(001) SrBON surface (P2_1/c), outermost layer O, subsurface O and Sr2B2N, from the bulk band edges
functional: r2SCAN meta-GGA
ionization energy: 5.12 eV

Sr2GeO4 (P21/c), self-trapped hole
functional: r2SCAN meta-GGA
trapping energy: 1.14 eV
level above valence band: 2.65 eV
distortion energy: 1.51 eV

15R-SiC, Si-site Ti, 3a site (0, 0, 0.27), most favorable growth conditions for the defect
functional: r²SCAN with HSE06 band edges
formation energy with Fermi level in mid gap: 2.37 eV

(100) MoV4Sb4 surface (I4/m), outermost layer Sb, subsurface V
functional: r2SCAN meta-GGA
surface energy: 0.74 J/m²

(101) Nb5Ta4Zr surface (P4/mmm), outermost layer TaNb, subsurface TaNb and ZrNb
functional: r2SCAN meta-GGA
tensile surface stress averaged over directions: 2.1 N/m

PtZnBa3O6 (R-3c), Zn antisite on the Pt site
functional: r²SCAN with HSE06 band edges
remark: further charges may be stable
transition level above valence band (-1/-2): 1.13 eV
transition level below conduction band (-1/-2): 3.18 eV

C2H3KS3 (P21/c), (001) surface, ending in H over S, from the bulk band edges
functional: r²SCAN+rVV10
ionization energy: 5.29 eV

AlZn2AgTe4 (I-42m), Ag vacancy, at the defect's most favorable μ limit
functional: r²SCAN+rVV10 with HSE06 band edges
formation energy with Fermi level at valence band top (charge 0): 0.86 eV
formation energy with Fermi level at valence band top (charge -1): 0.92 eV

(01-12) MnCN2 surface (R-3m), outermost layer N, subsurface MnC, from the bulk band edges
functional: HSE06 hybrid DFT
electron affinity: 1.94 eV

(110) pyrite-type GeN2 surface, outermost layer N, subsurface Ge2N2, from the bulk band edges
functional: HSE06 hybrid DFT
electron affinity: 2.53 eV

Sb3O2F5 (P2/c), paired F-on-O and O-on-F antisites, charge: 0
functional: r²SCAN+rVV10
energy to exchange two nearby atoms: 0.37 eV

delta-SrSiO3, O-site C, Wyckoff 2i, at 0.44 0.69 0.86 in direct coordinates
functional: HSE06 hybrid DFT
transition level above valence band (-1/-2): 3.65 eV
transition level below conduction band (-1/-2): 2.54 eV

LaMn2O5 (Pbam), (010) surface, ending in 2 O over La
functional: r²SCAN+U
filled surface states above valence top: 0.72 eV
empty surface states below conduction bottom: 0.68 eV
tensile surface stress averaged over directions: 1.1 N/m

Si2N2O (Cmc21), C on N's site next to a vacancy of N
functional: HSE06 hybrid DFT
remark: C_N–v_N can rearrange into a lower defect; v_N(0) can rearrange into a lower defect; v_N can rearrange into a lower defect
binding energy (positive if they attract) (C_N(-1) + v_N(0) → C_N–v_N(-1)): 0.45 eV

C24H18Cu2I2N4O3 (C2), H vacancy
functional: HSE06 hybrid DFT
remark: further charges may be stable
transition level above valence band (0/-1): 1.11 eV
transition level below conduction band (0/-1): 1.27 eV

Ge2SiAs3 (C2/m), Se on As's site, site 4i at 0.34 0 0.33
functional: DD-RSH-CAM
transition level above valence band (+1/0): 1.07 eV
transition level below conduction band (+1/0): 0.04 eV